Task: estimate the r2SCAN+rVV10 result for the reaction O-[C3H9Si]* + Ru(EtCp)(NC4H4) → O-Ru(NC4H4)* + [C3H9Si]EtCp (Ru(EtCp)(NC4H4) = (ethylcyclopentadienyl)(pyrrolyl)ruthenium) at a full inhibitor layer of (dimethylamino)trimethylsilane (bound by SiMe3(NMe2) + H* → SiC3H9* + C2H7N; 0.7 per nm²) on methylated a-SiO2 representing SiOCH, with surface densities of 2.8 nm⁻² for Si-CH3 and 1.4 nm⁻² for OH (1.45 nm² cell) (remark: not checked against measurements; one patch of a glass that a learned potential made; the slab may have a lower form).
Answer: reaction energy before product desorption, relative to the separated reactants 2.23 eV and energy of the separated products relative to the separated reactants 3.62 eV

Q: What does RPBE//r2SCAN+rVV10 give for the reaction PH* → P* + H* (decomposition of an adsorbed fragment; the group's H moves to a surface Si atom that is bonded to its site) bridging neighbouring atoms of two dimers in one row (Si and Si) on clean Si(001)-(2×1) apart from the reaction site (2.36 nm² cell) (remark: not checked against measurements; a state with two lone dangling bonds may have a lower, spin-polarized form; other bonds change too; the path was followed in a higher electronic state; the surface rearranged as it relaxed)?
A: The ΔE_rxn is -0.89 eV.

Task: estimate the RPBE//rev-vdW-DF2 result for the reaction Ti(CH3)2Cp2* → Ti(cyclo[CCHCHCHCH])(CH3)2(Cp)* + H* on Si-terminated C54-TiSi2(111) (remark: this method puts whole depositions too far uphill).
Answer: reaction energy for separately adsorbed reactants and products 0.19 eV

Task: estimate the rev-vdW-DF2 result for CH2* → CH* + H* on N/Ti-terminated TiN(100) (remark: not checked against measurements).
Answer: reaction energy for separately adsorbed reactants and products 0.75 eV

Q: What does RPBE//rev-vdW-DF2 give for the reaction Ru(CH3NC(CH3)NCH2)(Me-amd)* → Ru(Me-amd)* + CH3NC(CH3)NCH2* on Ru/Si-terminated CsCl-type RuSi(110) (Me-amd: N,N'-dimethylacetamidinate) (remark: this method puts whole depositions too far uphill)?
A: The reaction energy for separately adsorbed reactants and products is -0.13 eV.

Q: What does HSE06-D3(BJ)//r2SCAN+rVV10 give for the reaction Cl* + H* → HCl(g) (recombinative desorption) at the two atoms of one dimer (Si-Cl and Si-H) on otherwise clean Si(001)-(2×1) with one subsurface P atom directly below the reaction site (2.36 nm² cell) (remark: not checked against measurements; its electronic state is in doubt)?
A: The overall reaction energy, products separated is 2.96 eV.

Q: What does r2SCAN+rVV10//rev-vdW-DF2 give for the reaction PO* → O* + P* on Al/Sc-terminated Al3Sc(111) (remark: not checked against measurements)?
A: The reaction energy for separately adsorbed reactants and products is -2.39 eV.

Task: estimate the rev-vdW-DF2 on r2SCAN+rVV10 geometries result for the reaction Si-Si + HF → Si-F + H-Si of one molecule with one Si-Si bond in amorphous SiOₓ with x = 1.5 (modelled as Si44O66) (at one 2.32 Å bond picked as typical, with the attacked Si bonded to 3 O and 1 Si, and the leaving Si to 2 O and 2 Si at angles of 97°, 109° and 130° to the bond) (remark: the same calculation in r2SCAN+rVV10 missed its lab check on reaction energies; the glass is a bond-switching model).
Answer: net reaction energy E_rxn (reference: molecule in vacuum and empty glass matrix, negative values favorable) -0.42 eV

Task: estimate the optB88-vdW//rev-vdW-DF2 result for the reaction Cu(acac)2* + O* → Cu(acac)* + CH3C(O)2CHC(CH3)O* on Cu(111) (acac: acetylacetonate) (remark: this method puts whole depositions too far uphill).
Answer: reaction energy for separately adsorbed reactants and products 0.35 eV

Q: What does r2SCAN+rVV10//rev-vdW-DF2 give for the reaction hfac* + CH3CH2OH* → Hhfac* + CH3CH2O* on Rh(111) (Hhfac: hexafluoroacetylacetone (enol), hfac: hexafluoroacetylacetonate) (remark: not checked against measurements; the slab's lower magnetic state isn't used)?
A: The reaction energy for separately adsorbed reactants and products is -0.20 eV.

Task: estimate the RPBE//r2SCAN+rVV10 result for the reaction C2H5O* + H2O → EtOH + OH* at a full inhibitor layer of ethanol (bound by EtOH → C2H5O* + ½ H2; 6.7 per nm²) on bare W(110) surface (1.48 nm² cell) (remark: r2SCAN+rVV10 missed its lab check on layers' densities and losses; the gaseous product is hardly bound there).
Answer: reaction energy before product desorption, relative to the separated reactants 0.21 eV

Task: estimate the rev-vdW-DF2 result for the reaction Ta(N(CH3)2)4(NH2)* + H* → Ta(N(CH3)2)3(NH2)* + HN(CH3)2* on N-terminated ε-TaN(10-11) (remark: this method puts whole depositions too far uphill).
Answer: reaction energy for separately adsorbed reactants and products -1.45 eV

Task: estimate the RPBE//rev-vdW-DF2 result for the reaction Co(CO)3* → Co(CO)2* + CO* on Co/Si-terminated CoSi2(110) (remark: this method puts whole depositions too far uphill).
Answer: reaction energy for separately adsorbed reactants and products -0.39 eV

Q: What does RPBE//rev-vdW-DF2 give for Co(CO)4* → Co(CO)3* + CO* on Co(0001) (remark: this method puts whole depositions too far uphill; a ligand is bound by another atom than usual)?
A: The reaction energy for separately adsorbed reactants and products is -0.46 eV.

Q: What does rev-vdW-DF2 give for the reaction Co(iPr-amd)2* → Co(iPr-amd)* + iPr-amd* on Co/Si-terminated CoSi(100) (iPr-amd: N,N'-diisopropylacetamidinate) (remark: this method puts whole depositions too far uphill; close to its periodic image, so may depend on the cell's size)?
A: The reaction energy for separately adsorbed reactants and products is -0.84 eV.

Q: What does RPBE//r2SCAN+rVV10 give for the ligand transfer F* + Zn(CH3)2 → CH3* + ZnF(CH3), which hands CH3 to a top Al atom (originally bonded to 3 O and 3 F) on fluorinated α-Al2O3(0001) with 15.3 F/nm² (1.37 nm² cell) (remark: not checked against measurements; a surface atom is also pulled from its site)?
A: The energy of reaction from the isolated reactants to the adsorbed products, without desorption is 1.53 eV.

Task: estimate the RPBE//rev-vdW-DF2 result for SiCl2SiCl3(a) → SiCl3(a) + SiCl2(a) at the Si-terminated TaSi2(10-12) surface (remark: not checked against measurements).
Answer: reaction energy for separately adsorbed reactants and products -0.28 eV

Q: What does rev-vdW-DF2 give for the reaction Mo(C6H6)2* → Mo(C6H6)* + C6H6* on Si-terminated Mo3Si(110) (remark: this method puts whole depositions too far uphill)?
A: The reaction energy for separately adsorbed reactants and products is -2.21 eV.

Task: estimate the rev-vdW-DF2 result for the dissociation of adsorbed SiF2 into adsorbed SiF and F on Mo(110) (remark: not checked against measurements).
Answer: reaction energy for separately adsorbed reactants and products -0.46 eV

Q: What does optB88-vdW//rev-vdW-DF2 give for the reaction SiH(CH3)2* → Si(CH3)2* + H* on Ir(111) (remark: not checked against measurements)?
A: The reaction energy for separately adsorbed reactants and products is -1.00 eV.

Q: What does rev-vdW-DF2 give for AlH2Cl* → AlH2* + Cl* on Al/Ir-terminated IrAl(110) (remark: this method puts whole depositions too far uphill; a bond is so stretched that an adsorbate may be little more than its pieces)?
A: The reaction energy for separately adsorbed reactants and products is 0.83 eV.

Task: estimate the r2SCAN on r2SCAN+rVV10 geometries result for the reaction Si-OH + NH3 → Si-NH2 + H2O of one molecule with one Si-OH bond in amorphous SiO2 with one OH group per six Si atoms (Si36O75H6 model) (at one 1.61 Å bond picked as typical, with the attacked Si bonded to 4 O, and the leaving O to 1 H and 1 Si at an angle of 123° to the bond) (remark: the same calculation in r2SCAN+rVV10 missed its lab check on reaction energies; the glass is a bond-switching model).
Answer: energy of reaction (referenced to the free gas and pristine glass, with the byproduct desorbed to the gas phase, negative when favorable) 0.53 eV

Q: What does RPBE//rev-vdW-DF2 give for the dissociation of adsorbed NH2 into adsorbed NH and H on Ru(10-15) (remark: not checked against measurements)?
A: The reaction energy for separately adsorbed reactants and products is 0.10 eV.

Task: estimate the rev-vdW-DF2 result for the dissociation of Ta(CH3C(CH2)(CH3)N)* into Ta* and CH3C(CH2)(CH3)N* on Al-terminated Al3Ta(110) (remark: this method puts whole depositions too far uphill).
Answer: reaction energy for separately adsorbed reactants and products 1.02 eV

Q: What does r2SCAN on r2SCAN+rVV10 geometries give for the reaction Ti-O + H2O → Ti-OH + H-O of one molecule with one Ti-O bond in SrTiO3 in the amorphous state (at one 1.78 Å bond picked as typical, with the attacked Ti bonded to 4 O, and the leaving O to 1 Ti and 3 Sr at angles of 99°, 108° and 133° to the bond) (remark: the same calculation in r2SCAN+rVV10 missed its lab check on reaction energies; a learned potential made the glass; other bonds change too; the search is unsure in glasses with a metal; the attacked bond doesn't fully break)?
A: The net reaction energy E_rxn (reference: molecule in vacuum and empty glass matrix, negative values favorable) is 0.07 eV.

Task: estimate the HSE06-D3(BJ)//r2SCAN+rVV10 result for the reaction BuSH → SBu* + H* (by S-H scission; BuSH = butanethiol) on bare a-HfO2 (1.19 nm² cell) (remark: not checked against measurements; one patch of a glass that a learned potential made).
Answer: reaction energy from the separated reactants to the adsorbed products, with the surface annealed -2.47 eV

Task: estimate the HSE06-D3(BJ)//r2SCAN+rVV10 result for the reaction SiH4(g) + H* → SiH3* + H2(g) (exchange with a surface group; the molecule's H atom bonds to the surface group's H atom, and the rest of the molecule stays on the surface) at a surface N adatom on H-covered AlN(0001)-2×2 with N adatoms (1.00 nm² cell) (remark: not checked against measurements; other bonds change too; the product isn't quite the equation's).
Answer: overall reaction energy, from separated reactants to separated products 2.34 eV and ΔE_des of the gaseous product 0.12 eV

Q: What does r2SCAN+rVV10 give for the reaction Al-O + NH3 → Al-NH2 + H-O of one molecule with one Al-O bond in Zr2Al2O7 in the amorphous state (mean over 3 typical bonds) (remark: this method missed its lab check on reaction energies; a learned potential made the glass; the search is unsure in glasses with a metal; at some sites the attacked bond doesn't fully break; at some sites it includes a lasting rearrangement of the glass)?
A: The net reaction energy E_rxn (reference: molecule in vacuum and empty glass matrix, negative values favorable) is 1.48 eV.

Task: estimate the optB88-vdW//rev-vdW-DF2 result for the surface reaction SiF_ads → F_ads + Si_ads on the Si termination of IrSi(011) (unit cell with b < a < c) (remark: not checked against measurements).
Answer: reaction energy for separately adsorbed reactants and products -0.18 eV

Q: What does optB88-vdW//rev-vdW-DF2 give for breakdown of Co(CO)3 already adsorbed on Al/Co-terminated CoAl(110) into Co(CO)2* and CO* (remark: this method puts whole depositions too far uphill)?
A: The reaction energy for separately adsorbed reactants and products is -0.62 eV.

Q: What does r2SCAN+rVV10//rev-vdW-DF2 give for SiH3* → SiH2* + H* on Si/Ti-terminated Ti5Si3(0001) (remark: not checked against measurements; run without spin, with rev-vdW-DF2's change with spin added; the program warned about an electronic state)?
A: The reaction energy for separately adsorbed reactants and products is -0.67 eV.

Q: What does r2SCAN+rVV10//rev-vdW-DF2 give for CNH* → CN* + H* on the Mo/N-terminated β-Mo2N(001) surface (remark: not checked against measurements; the program warned about an electronic state)?
A: The reaction energy for separately adsorbed reactants and products is -0.29 eV.